{"compound": "BaSrSn", "space_group": "F-43m", "method": "GGA-PBEsol", "remark": "doubtful: the gap is so narrow that the bands may be inverted", "average electron effective mass [m_0]": 1.06}
{"compound": "ScGa3O6", "space_group": "P-6m2, hexagonal", "method": "r²SCAN", "average electron effective mass [m_0]": 0.27}
{"compound": "CsHgInI6", "space_group": "P312, trigonal", "method": "MS-B86bl", "average electron effective mass [m_0]": 0.62}
{"compound": "Cs2Ge2TeSeS4", "space_group": "P1, triclinic", "method": "r²SCAN", "average electron effective mass [m_0]": 0.93}
{"compound": "Li2BaTiO4", "space_group": "I-42m, tetragonal", "method": "GGA-PBEsol", "average electron effective mass [m_0]": 1.56}
{"compound": "MgGeN2 (magnesium germanium nitride)", "space_group": "R3m, rhombohedral", "method": "r²SCAN", "average electron effective mass [m_0]": 0.16}
{"compound": "Be2Cd2Se3Te", "space_group": "Pm, monoclinic", "method": "optB88-vdW", "average electron effective mass [m_0]": 0.11}
{"compound": "Be2Zn3SSe4", "space_group": "R3m, rhombohedral", "method": "GGA-PBEsol", "average electron effective mass [m_0]": 0.17}
{"compound": "Rb4Pd2Se3S", "space_group": "Cm, monoclinic", "method": "r²SCAN+D3(BJ)", "remark": "doubtful", "average electron effective mass [m_0]": 0.68}
{"compound": "Cu2B2STe2Se", "space_group": "C2, monoclinic", "method": "GGA-PBEsol", "average electron effective mass [m_0]": 0.34}
{"compound": "CsBaCO3F", "space_group": "P-6m2, hexagonal", "method": "mBJ", "average electron effective mass [m_0]": 1.05}
{"compound": "SrCaSb2O4Cl2", "space_group": "Amm2, orthorhombic", "method": "GGA-PBEsol", "average electron effective mass [m_0]": 0.69}
{"compound": "ordered AlP0.6As0.4", "space_group": "Imm2, orthorhombic", "method": "DFT-LDA", "remark": "doubtful", "average electron effective mass [m_0]": 0.33}
{"compound": "Lu2HfO5", "space_group": "Cmcm", "method": "GGA-PBEsol", "average electron effective mass [m_0]": 0.46}
{"compound": "Sc3Ga2Al2N7", "space_group": "R-3m, rhombohedral", "method": "GGA-PBEsol", "average electron effective mass [m_0]": 0.33}
{"compound": "BiNbO4", "space_group": "I41/a", "method": "AM05", "average electron effective mass [m_0]": 0.97}
{"compound": "Be2Cd2HgTe5", "space_group": "R3m", "method": "r²SCAN", "average electron effective mass [m_0]": 0.11}
{"compound": "Li3Lu2ScS6", "space_group": "P-31m", "method": "r²SCAN", "average electron effective mass [m_0]": 0.64}
{"compound": "InAl3AsSb3", "space_group": "R3m, rhombohedral", "method": "r²SCAN+rVV10", "average electron effective mass [m_0]": 0.09}
{"compound": "Na4HCl2Br", "space_group": "P2/m, monoclinic", "method": "vdW-DF-cx", "average electron effective mass [m_0]": 0.57}
{"compound": "RbLiH2Cl4", "space_group": "I422, tetragonal", "method": "mTASK", "average electron effective mass [m_0]": 1.70}
{"compound": "YAlP2", "space_group": "P3m1", "method": "GGA-PBEsol", "average electron effective mass [m_0]": 0.55}
{"compound": "CsSrP", "space_group": "P4/nmm, tetragonal", "method": "DFT-LDA", "average electron effective mass [m_0]": 0.24}
{"compound": "Sc2O2IBr", "space_group": "C2/m", "method": "rVV10", "average electron effective mass [m_0]": 2.18}
{"compound": "Cd6S5Se", "space_group": "P31m, trigonal", "method": "r²SCAN", "average electron effective mass [m_0]": 0.15}
{"compound": "ZnSiN2", "space_group": "I-42d", "method": "BEEF-vdW", "average electron effective mass [m_0]": 0.32}
{"compound": "CsBiS2", "space_group": "R-3m, rhombohedral", "method": "TASK", "average electron effective mass [m_0]": 0.32}
{"compound": "FrInTe2", "space_group": "P63/mmc, hexagonal", "method": "MS0", "average electron effective mass [m_0]": 0.32}
{"compound": "Cu3AgBr4", "space_group": "P-43m", "method": "r²SCAN+D3(BJ)", "average electron effective mass [m_0]": 0.19}
{"compound": "CaBi2S4", "space_group": "R-3m, rhombohedral", "method": "rev-vdW-DF2", "average electron effective mass [m_0]": 0.26}
{"compound": "Sr2GaNbO6", "space_group": "I4/m, tetragonal", "method": "AM05", "remark": "doubtful", "average electron effective mass [m_0]": 1.39}
{"compound": "SrSnS2", "space_group": "R-3m, rhombohedral", "method": "TASK", "average electron effective mass [m_0]": 0.35}